Computed values

At the B3LYP level, A15 V3Si shows a compression modulus of 189 GPa. When it is measured, the bulk modulus is 176.37 GPa (298 K, adiabatic).